DFT results

Formula, Space group, System, Theory, Remark, Isotropic ²⁹Si hyperfine coupling a [MHz], Axial ²⁹Si hyperfine coupling b (A∥ = a + 2b) [MHz]
4H-SiC, P63mc, "F on C's site next to Mg on Si's site, 4H polytype, charge 0, spin 1/2, on the hexagonal site of C and the quasi-cubic site of Si, about C1 symmetry, nucleus: Si with 3 C at 1.85 to 1.86 Å, with the most spin", PBEsol on HSE06 geometries, this charge is never the stable one; the isotropic part lacks core polarization, -245, -51.2